First-principles data

When an antiparallel bilayer of GaSe-type AlSe on SnS2 in AbC AccA stacking (sites lettered from the bottom, anions in capitals, strained to a common lattice) is calculated with optB86b-vdW (remark: not checked against measurements), the ΔV (top vacuum − bottom vacuum) is 163.2 mV, the rigid-layer shear (C) mode frequency is 17.7 cm-1 and the interlayer breathing mode of rigid layers is 32.0 cm-1.
We ran HSE06-D3(BJ) on r2SCAN+rVV10 geometries on AbC CaB-stacked ZrSSe on SnS2, with ZrSSe ordered Se-Zr-S from the bottom (sites lettered from the bottom, anions in capitals, strained to a common lattice) (remark: not checked against measurements) and found that its ΔV (top vacuum − bottom vacuum) is -42.2 mV.
We ran optB86b-vdW on a bilayer of GaSe-type In2SeTe (Se-In-In-Te from the bottom) in AbbA CbbC stacking (sites lettered from the bottom, anions in capitals) (remark: not checked against measurements) and found that its ΔV (top vacuum − bottom vacuum) is 489.6 mV, its rigid-layer shear (C) mode frequency is 14.2 cm-1 and its interlayer breathing mode of rigid layers is 20.8 cm-1.
When a bilayer of ZrSSe (Se-Zr-S from the bottom) on ZrSe2 midway between AbC AcB and AbC BaC stacking (sites lettered from the bottom, anions in capitals, strained to a common lattice) is calculated with rev-vdW-DF2 (remark: not checked against measurements), the ΔV (top vacuum − bottom vacuum) is 52.5 mV.
We ran rev-vdW-DF2 on the AbbA BccB-stacked GaSe-type In2SSe bilayer, upper layer S-In-In-Se and lower layer Se-In-In-S from the bottom (sites lettered from the bottom, anions in capitals) (remark: not checked against measurements) and found that its ΔV (top vacuum − bottom vacuum) is 29.4 mV, its rigid-layer shear (C) mode frequency is 15.4 cm-1, its interlayer breathing mode of rigid layers is 25.2 cm-1 and its mean on-site electrostatic potential of the top layer with respect to that of the bottom layer is 28.5 mV.
When an antiparallel bilayer of CdI2-type ZnBr2 on HfSe2 in AbC BaC stacking (sites lettered from the bottom, anions in capitals, strained to a common lattice) is calculated with HSE06-D3(BJ) on r2SCAN+rVV10 geometries (remark: not checked against measurements), the ΔV (top vacuum − bottom vacuum) is 40.1 mV.
When AbC AcB-stacked ZrSSe on ZrS2, with ZrSSe ordered S-Zr-Se from the bottom (sites lettered from the bottom, anions in capitals, strained to a common lattice) is calculated with rev-vdW-DF2 (remark: not checked against measurements), the ΔV (top vacuum − bottom vacuum) is 18.5 mV, the rigid-layer shear (C) mode frequency is 15.3 cm-1 and the interlayer breathing mode of rigid layers is 37.4 cm-1.
When a bilayer of H-MoSTe (S-Mo-Te from the bottom) on H-MoSTe (Te-Mo-S from the bottom) in AbA BcB stacking (sites lettered from the bottom, anions in capitals) is calculated with HSE06-D3(BJ) on r2SCAN+rVV10 geometries (remark: not checked against measurements), the ΔV (top vacuum − bottom vacuum) is -74.9 mV.